crystal; space group; case; method; remark; result
In₄GaAl₃N₈; Cm; (001)-plane biaxial strain: +1%, cell clamped out of plane; PET-OMat-S (machine-learned potential); -; "energy relative to the unstrained cell 2.817 meV/atom; mean in-plane stress, positive in tension 3.283 GPa"
Li₂TiF₆; P4₂/mnm; uniaxial strain ∥ [100]: -1.5%, transverse dimensions constant; GGA-PBE; -; "energy relative to the unstrained cell 0.657 meV/atom; uniaxial stress, positive in tension -1.251 GPa"
NiAs-type NbS; -; +2% equibiaxial strain in (0001); CHGNet 0.3.0 (machine-learned potential); -; "energy relative to the unstrained cell 5.550 meV/atom; mean in-plane stress, positive in tension 2.281 GPa"
KLaTe₂; R3̄m; uniaxially strained by +2% along [11̄00]; revPBE; -; "energy relative to the unstrained cell 1.823 meV/atom; uniaxial stress, positive in tension 0.737 GPa"
cubic SnTe; -; uniaxially strained by +2.4% along [110]; GGA-PBEsol; -; "energy relative to the unstrained cell 2.832 meV/atom; uniaxial stress, positive in tension 1.156 GPa"
WMoS3Se; P3m1; +2% biaxial strain in the (0001) plane, other dimensions held; PET-MAD-S 1.6+D3(BJ) (machine-learned potential); -; "energy relative to the unstrained cell 12.85 meV/atom; mean in-plane stress, positive in tension 5.355 GPa"
MoTe2; -; sheet, +2.4% biaxial strain in its plane; Stillinger-Weber (force field); -; "energy relative to the unstrained cell 13.38 meV/atom; mean in-plane stress, positive in tension 2.304 N/m"
Zn2Sc2O5; P63/mmc; -1.5% biaxial strain in the (11-20) plane; GGA-PBE; -; "energy relative to the unstrained cell 3.854 meV/atom; mean in-plane stress, positive in tension -3.084 GPa"
cubic BaTiO₃; -; +3.6% shear deformation between [001] and [110]; PET-OMat-S (machine-learned potential); -; "energy relative to the unstrained cell 6.351 meV/atom; shear stress 4.301 GPa"
beta-Y₂Si₂O₇; C2/m; +1.5% equibiaxial strain in (001); GGA-PBEsol; -; "energy relative to the unstrained cell 3.586 meV/atom; mean in-plane stress, positive in tension 2.986 GPa"
Ca₂TiSiO₆; P4/mmm; uniaxial strain ∥ [001]: -2.25%, transverse dimensions constant; GGA-PBE; -; "energy relative to the unstrained cell 6.111 meV/atom; uniaxial stress, positive in tension -8.077 GPa"
ordered W₀.₅Mo₀.₅Se₂; P6̄m2; (0001)-plane biaxial strain: +1.6%, cell clamped out of plane; GFN1-xTB (tight binding); doubtful: it relaxed to a cell whose proportions differ from the given one's by over 8%; "energy relative to the unstrained cell 5.415 meV/atom; mean in-plane stress, positive in tension 2.714 GPa"
La₂AuCoSb₄; P4̄m2; -0.75% equibiaxial strain in (001); PET-OMat-S (machine-learned potential); -; "energy relative to the unstrained cell 0.721 meV/atom; mean in-plane stress, positive in tension -0.604 GPa"
HfSnS2Se2; P3m1; -3% biaxial strain in the (0001) plane; PBE+D3(BJ); -; "energy relative to the unstrained cell 20.77 meV/atom; mean in-plane stress, positive in tension -4.955 GPa"
Ta3NbC4; Cmmm; +2% biaxial strain in the (001) plane; MACE-MPA-0 (machine-learned potential); -; "energy relative to the unstrained cell 18.39 meV/atom; mean in-plane stress, positive in tension 12.68 GPa"
w-BN; -; uniaxially strained by -1.6% along [112̄0]; GFN1-xTB (tight binding); -; "energy relative to the unstrained cell 4.230 meV/atom; uniaxial stress, positive in tension -14.51 GPa"
cuprite-type Ag₂O; -; +1.6% equibiaxial strain in (110); r2SCAN meta-GGA; -; "energy relative to the unstrained cell 0.015 meV/atom; mean in-plane stress, positive in tension 0.055 GPa"
Nb₂W₂S₇Se; P3m1; uniaxially strained by +3% along [11̄00]; PBE+D3(BJ); -; "energy relative to the unstrained cell 9.006 meV/atom; uniaxial stress, positive in tension 5.419 GPa"
Cd₃SeTe₂; P3m1; uniaxially strained by +2% along [0001]; r2SCAN meta-GGA; -; "energy relative to the unstrained cell 2.218 meV/atom; uniaxial stress, positive in tension 1.152 GPa"
ordered Mg₀.₅Zn₀.₅O; P3m1; (112̄0)-plane biaxial strain: +3%, cell clamped out of plane; MACE-MPA-0 (machine-learned potential); -; "energy relative to the unstrained cell 17.34 meV/atom; mean in-plane stress, positive in tension 6.997 GPa"
ordered SnS₁.₂₅Se₀.₇₅; Cm; -1.5% equibiaxial strain in (100); PET-OMAD-S (machine-learned potential); -; "energy relative to the unstrained cell 2.310 meV/atom; mean in-plane stress, positive in tension -1.091 GPa"
TiVSi4; F222; +1% biaxial strain in the (100) plane; PET-OMAD-S (machine-learned potential); -; "energy relative to the unstrained cell 2.851 meV/atom; mean in-plane stress, positive in tension 3.498 GPa"
ordered Ga₀.₅Al₀.₅P; P4̄m2; uniaxially strained by +0.8% along [100]; SevenNet-0 (machine-learned potential); -; "energy relative to the unstrained cell 0.350 meV/atom; uniaxial stress, positive in tension 0.669 GPa"
LiCuZr4Sb6; I-42m; -1% uniaxial strain along [110]; GGA-PBEsol; doubtful; energy relative to the unstrained cell 0.361 meV/atom
Te3MoO12; R-3; +1% biaxial strain in the (0001) plane; PET-OMat-S (machine-learned potential); -; "energy relative to the unstrained cell 1.548 meV/atom; mean in-plane stress, positive in tension 1.909 GPa"
SnGeSi12; R3m; +0.75% biaxial strain in the (0001) plane; GGA-PBEsol; -; "energy relative to the unstrained cell 1.397 meV/atom; mean in-plane stress, positive in tension 1.416 GPa"
In₂GaAs₃; I4̄m2; -0.8% equibiaxial strain in (001); PET-OMat-S (machine-learned potential); -; "energy relative to the unstrained cell 0.853 meV/atom; mean in-plane stress, positive in tension -0.621 GPa"
Sc₂AlGaO₆; R3; +2.4% equibiaxial strain in (0001); GGA-PBE; -; "energy relative to the unstrained cell 14.63 meV/atom; mean in-plane stress, positive in tension 9.288 GPa"
AlGa3O6; R3; +1.6% biaxial strain in the (10-10) plane, other dimensions held; PET-OMAD-S (machine-learned potential); -; "energy relative to the unstrained cell 7.214 meV/atom; mean in-plane stress, positive in tension 7.368 GPa"
La3Al3N2O6; Cm; +3% uniaxial strain along [010]; GGA-PBEsol; -; "energy relative to the unstrained cell 6.452 meV/atom; uniaxial stress, positive in tension 4.672 GPa"
ordered WSe₁.₅Te₀.₅; -; isolated sheet, +1.5% in-plane uniaxial strain perpendicular to the shortest lattice vector; GGA-PBE; -; "energy relative to the unstrained cell 2.305 meV/atom; uniaxial stress, positive in tension 1.517 N/m"
ordered Ta₁.₅Nb₀.₅O₅; Pmm2; uniaxially strained by +1.5% along [001]; PET-OMat-S (machine-learned potential); -; "energy relative to the unstrained cell 2.216 meV/atom; uniaxial stress, positive in tension 3.692 GPa"